Relaxed structures from a DFT study of these cases:
- solid Sr(C11H14F6NO3)2 (C11H14F6NO3 has SMILES CCOCCOCCN=C(C=C([O-])C(F)(F)F)C(F)(F)F); molecular crystal, hypothetical packing copied from the Ba analogue
- gaseous Sr(C11H14F6NO3)2 (C11H14F6NO3 has SMILES CCOCCOCCN=C(C=C([O-])C(F)(F)F)C(F)(F)F); hypothetical packing copied from the Ba analogue

They can include metastable forms, forms that only their symmetry keeps from distorting, and reference structures, such as a clean host or a free molecule. Many lattices were held, and may come from another functional.

The crystal (Sr(C11H14F6NO3)2), relaxed in rev-vdW-DF2 with the lattice free:
{"group": "P2_1", "cell": {"a": 11.738, "b": 14.305, "c": 16.79, "beta": 90.83}, "sites": [["C", "2a", 0.0022, 0.4933, 0.7779], ["C", "2a", 0.0165, 0.3068, 0.4971], ["C", "2a", 0.0477, 0.5321, 0.3783], ["C", "2a", 0.0537, 0.7581, 0.9139], ["C", "2a", 0.0549, 0.5399, 0.2866], ["C", "2a", 0.0683, 0.271, 0.5737], ["C", "2a", 0.0798, 0.7651, 0.622], ["C", "2a", 0.0972, 0.5468, 0.7385], ["C", "2a", 0.1001, 0.8201, 0.1828], ["C", "2a", 0.1094, 0.5823, 0.9818], ["C", "2a", 0.1233, 0.869, 0.2637], ["C", "2a", 0.1355, 0.6849, 0.6649], ["C", "2a", 0.1565, 0.0367, 0.6355], ["C", "2a", 0.1568, 0.523, 0.4162], ["C", "2a", 0.1598, 0.5224, 0.0474], ["C", "2a", 0.1732, 0.7138, 0.9055], ["C", "2a", 0.1766, 0.5078, 0.4969], ["C", "2a", 0.1884, 0.2605, 0.262], ["C", "2a", 0.1954, 0.0612, 0.936], ["C", "2a", 0.2032, 0.8201, 0.3135], ["C", "2a", 0.2409, 0.2797, 0.7512], ["C", "2a", 0.2449, 0.8528, 0.3859], ["C", "2a", 0.2477, 0.7678, 0.857], ["C", "2a", 0.2529, 0.2721, 0.3399], ["C", "2a", 0.2611, 0.0211, 0.5858], ["C", "2a", 0.2683, 0.3862, 0.073], ["C", "2a", 0.2922, 0.0607, 0.0914], ["C", "2a", 0.2944, 0.3256, 0.8241], ["C", "2a", 0.3003, 0.4853, 0.5226], ["C", "2a", 0.3257, 0.0617, 0.9505], ["C", "2a", 0.3364, 0.7935, 0.4292], ["C", "2a", 0.3406, 0.3121, 0.0356], ["C", "2a", 0.3512, 0.7365, 0.8286], ["C", "2a", 0.3562, 0.0729, 0.1697], ["C", "2a", 0.3621, 0.1885, 0.4359], ["C", "2a", 0.3677, 0.1002, 0.4843], ["C", "2a", 0.371, 0.8208, 0.051], ["C", "2a", 0.3869, 0.0672, 0.878], ["C", "2a", 0.4122, 0.799, 0.7679], ["C", "2a", 0.4393, 0.4019, 0.7482], ["C", "2a", 0.4515, 0.5898, 0.2147], ["C", "2a", 0.4804, 0.7806, 0.0201], ["C", "2a", 0.4898, 0.9894, 0.2532], ["C", "2a", 0.496, 0.5747, 0.1296], ["F", "2a", 0.0016, 0.1168, 0.7419], ["F", "2a", 0.0075, 0.4629, 0.2498], ["F", "2a", 0.0115, 0.2934, 0.8262], ["F", "2a", 0.0294, 0.7814, 0.9907], ["F", "2a", 0.0304, 0.1978, 0.112], ["F", "2a", 0.0387, 0.8377, 0.8703], ["F", "2a", 0.1233, 0.8788, 0.1205], ["F", "2a", 0.1403, 0.9941, 0.9788], ["F", "2a", 0.1492, 0.1462, 0.9569], ["F", "2a", 0.1628, 0.5462, 0.2587], ["F", "2a", 0.163, 0.7417, 0.1711], ["F", "2a", 0.1635, 0.0465, 0.8587], ["F", "2a", 0.3049, 0.7735, 0.5057], ["F", "2a", 0.3052, 0.3978, 0.5565], ["F", "2a", 0.3403, 0.5462, 0.5798], ["F", "2a", 0.3596, 0.8822, 0.7518], ["F", "2a", 0.361, 0.7104, 0.3939], ["F", "2a", 0.3775, 0.486, 0.4628], ["F", "2a", 0.3783, 0.664, 0.2161], ["F", "2a", 0.3928, 0.5135, 0.2411], ["F", "2a", 0.4216, 0.7531, 0.6965], ["F", "2a", 0.4372, 0.8422, 0.4353], ["F", "2a", 0.4652, 0.1077, 0.7292], ["F", "2a", 0.479, 0.3194, 0.2071], ["H", "2a", 0.0078, 0.2261, 0.6053], ["H", "2a", 0.0231, 0.805, 0.6618], ["H", "2a", 0.0432, 0.4451, 0.8208], ["H", "2a", 0.0462, 0.6279, 0.01], ["H", "2a", 0.0486, 0.0435, 0.187], ["H", "2a", 0.061, 0.8481, 0.4912], ["H", "2a", 0.0624, 0.5363, 0.9398], ["H", "2a", 0.0761, 0.3525, 0.4648], ["H", "2a", 0.0884, 0.3318, 0.6115], ["H", "2a", 0.0899, 0.488, 0.0797], ["H", "2a", 0.1108, 0.2182, 0.2688], ["H", "2a", 0.1466, 0.5015, 0.6983], ["H", "2a", 0.1472, 0.8129, 0.6011], ["H", "2a", 0.1478, 0.232, 0.5638], ["H", "2a", 0.1555, 0.5754, 0.7847], ["H", "2a", 0.1581, 0.9848, 0.6843], ["H", "2a", 0.1625, 0.3297, 0.2394], ["H", "2a", 0.1639, 0.1064, 0.6635], ["H", "2a", 0.1835, 0.3285, 0.7198], ["H", "2a", 0.1852, 0.7118, 0.7164], ["H", "2a", 0.1902, 0.2193, 0.7704], ["H", "2a", 0.1929, 0.3527, 0.0997], ["H", "2a", 0.193, 0.6466, 0.6251], ["H", "2a", 0.2059, 0.3172, 0.3818], ["H", "2a", 0.2114, 0.5644, 0.0897], ["H", "2a", 0.2181, 0.8359, 0.8369], ["H", "2a", 0.2263, 0.1159, 0.0874], ["H", "2a", 0.2291, 0.3439, 0.8679], ["H", "2a", 0.2309, 0.5245, 0.3782], ["H", "2a", 0.2359, 0.7538, 0.2921], ["H", "2a", 0.2421, 0.2272, 0.2169], ["H", "2a", 0.2473, 0.9933, 0.0939], ["H", "2a", 0.2617, 0.9514, 0.5575], ["H", "2a", 0.2918, 0.273, 0.9897], ["H", "2a", 0.2958, 0.0659, 0.2194], ["H", "2a", 0.3052, 0.2543, 0.7093], ["H", "2a", 0.3127, 0.7627, 0.0637], ["H", "2a", 0.3162, 0.4239, 0.1201], ["H", "2a", 0.3302, 0.8664, 0.006], ["H", "2a", 0.3365, 0.3052, 0.3299], ["H", "2a", 0.3369, 0.0682, 0.8231], ["H", "2a", 0.3383, 0.0285, 0.6238], ["H", "2a", 0.346, 0.2488, 0.4755], ["H", "2a", 0.3564, 0.2774, 0.8527], ["H", "2a", 0.368, 0.2622, 0.0824], ["H", "2a", 0.3816, 0.0377, 0.4469], ["H", "2a", 0.3846, 0.8608, 0.1062], ["H", "2a", 0.3997, 0.1412, 0.1746], ["H", "2a", 0.401, 0.3901, 0.6888], ["H", "2a", 0.4219, 0.9817, 0.2978], ["H", "2a", 0.4386, 0.1057, 0.5282], ["H", "2a", 0.444, 0.2, 0.4057], ["H", "2a", 0.4582, 0.5517, 0.7319], ["H", "2a", 0.4644, 0.7384, 0.9661], ["H", "2a", 0.4782, 0.2345, 0.9353], ["H", "2a", 0.4934, 0.3409, 0.7641], ["N", "2a", 0.0514, 0.0315, 0.587], ["N", "2a", 0.0731, 0.948, 0.2806], ["N", "2a", 0.1972, 0.6332, 0.9383], ["N", "2a", 0.3688, 0.0621, 0.0229], ["O", "2a", 0.0158, 0.73, 0.5548], ["O", "2a", 0.0484, 0.6228, 0.6931], ["O", "2a", 0.1063, 0.5053, 0.5538], ["O", "2a", 0.22, 0.9279, 0.4226], ["O", "2a", 0.2311, 0.4513, 0.0127], ["O", "2a", 0.2612, 0.092, 0.5249], ["O", "2a", 0.2712, 0.1817, 0.3772], ["O", "2a", 0.352, 0.4129, 0.8072], ["O", "2a", 0.4032, 0.6601, 0.843], ["O", "2a", 0.4182, 0.5725, 0.0761], ["O", "2a", 0.4397, 0.3538, 0.0007], ["O", "2a", 0.4397, 0.9997, 0.1751], ["Sr", "2a", 0.0889, 0.0619, 0.4235], ["Sr", "2a", 0.4039, 0.5255, 0.9353]]}

A free molecule (22 C, 12 F, 28 H, 2 N, 6 O and 1 Sr atoms), relaxed in rev-vdW-DF2:
71
pbc="F F F"
H -4.802 -1.809 -0.633
H 3.657 -2.617 -2.552
H 3.304 3.76 -0.378
H 1.824 2.83 -0.735
H 3.423 2.04 -0.841
H -1.885 1.721 4.322
H -0.918 0.669 3.254
H -2.665 0.889 2.949
H -1.853 -1.559 3.297
H -1.882 -3.226 2.692
H 1.302 0.986 -4.305
H 1.962 1.981 -2.994
H 3.756 2.372 1.63
H 2.134 3.111 1.757
H -2.28 3.328 2.473
H -0.524 3.107 2.718
H 0.312 -2.699 3.516
H 0.413 -2.929 1.73
H -0.34 2.588 -3.595
H -0.928 0.939 -3.162
H 1.779 1.147 3.357
H 3.435 0.622 2.901
H -0.465 3.93 0.297
H -2.259 3.919 0.367
H 2.5 -1.489 1.917
H 2.151 -1.304 3.672
H -2.324 2.168 -1.429
H -1.532 3.696 -1.951
F -5.189 -1.014 -2.763
F -3.275 -0.897 -3.833
F -4.095 0.889 -2.851
F 1.804 -4.786 -0.257
F 3.769 -4.47 -1.184
F 3.368 -3.694 0.832
F -5.442 -2.764 1.222
F -4.219 -2.256 2.952
F -3.766 -4.057 1.762
F 4.366 -1.392 -4.212
F 2.537 -0.692 -5.18
F 3.819 0.712 -4.063
O -1.956 -0.325 -1.467
O 1.34 -2.056 -0.247
C -3.775 -1.514 -0.447
C 2.856 -2.035 -2.108
C -3.138 -0.795 -1.444
C 2.274 -2.545 -0.96
C -3.191 -1.923 0.788
C 2.478 -0.83 -2.77
N -1.967 -1.684 1.19
N 1.53 -0.003 -2.404
O 2.171 1.074 1.305
O -1.329 2.176 1.033
O 0.539 -0.957 2.395
O -0.243 2.101 -1.572
C -3.94 -0.473 -2.719
C 2.813 -3.88 -0.414
C -4.159 -2.745 1.673
C 3.304 -0.558 -4.05
C 2.824 2.774 -0.282
C -1.745 1.392 3.281
C -1.505 -2.212 2.477
C 1.237 1.178 -3.221
C 2.747 2.391 1.177
C -1.456 2.592 2.409
C 0.004 -2.293 2.533
C -0.157 1.702 -2.959
C 2.364 0.551 2.627
C -1.367 3.303 0.146
C 1.945 -0.894 2.664
C -1.446 2.821 -1.278
Sr -0.021 -0.081 -0.058

A free molecule (22 C, 12 F, 28 H, 2 N, 6 O and 1 Sr atoms), relaxed in rev-vdW-DF2:
71
pbc="F F F"
H -4.474 -0.53 -2.53
H 3.714 2.902 -2.117
H 3.79 1.547 3.48
H 3.553 1.68 1.715
H 4.464 0.307 2.402
H -2.949 -4.172 1.662
H -3.187 -2.821 0.52
H -3.708 -2.666 2.22
H -1.013 -3.716 -1.129
H -0.84 -3.445 -2.872
H 0.522 4.437 0.928
H 1.166 3.238 2.065
H 2.326 -0.514 3.52
H 1.452 0.889 2.848
H -1.269 -2.787 2.947
H -0.784 -2.976 1.24
H 1.33 -3.726 -1.902
H 1.188 -2.012 -2.438
H -1.275 3.554 2.24
H -1.498 2.977 0.547
H 2.167 -2.493 2.047
H 3.703 -1.69 1.569
H -1.234 -0.42 3.661
H -2.931 -0.719 3.15
H 2.959 -1.547 -0.787
H 2.934 -3.247 -0.196
H -2.835 1.161 1.543
H -2.441 1.708 3.212
F -4.616 2.131 -0.17
F -5.386 1.548 -2.144
F -3.76 3.014 -1.99
F 4.104 -0.535 -2.957
F 2.708 0.272 -4.447
F 4.417 1.477 -3.782
F -2.67 -3.023 -4.132
F -4.617 -2.588 -3.243
F -3.254 -3.945 -2.215
F 3.937 4.711 -0.915
F 1.901 5.422 -0.569
F 3.068 4.527 1.076
O -2.097 1.098 -0.885
O 1.643 0.321 -1.893
C -3.488 -0.459 -2.081
C 2.875 2.375 -1.674
C -3.168 0.749 -1.476
C 2.564 1.136 -2.216
C -2.646 -1.605 -2.181
C 2.191 3.028 -0.606
N -1.429 -1.726 -1.711
N 1.159 2.57 0.059
O 1.975 -0.504 1.465
O -1.455 -1.118 1.713
O 1.068 -2.325 -0.379
O -0.818 1.546 1.905
C -4.243 1.852 -1.466
C 3.455 0.611 -3.358
C -3.305 -2.781 -2.941
C 2.781 4.416 -0.262
C 3.604 0.975 2.558
C -2.931 -3.076 1.558
C -0.686 -2.977 -1.885
C 0.564 3.356 1.143
C 2.299 0.207 2.681
C -1.55 -2.547 1.904
C 0.806 -2.768 -1.73
C -0.853 2.915 1.442
C 2.625 -1.774 1.339
C -1.946 -0.346 2.815
C 2.471 -2.247 -0.086
C -2.099 1.085 2.362
Sr -0.028 0.086 -0.169
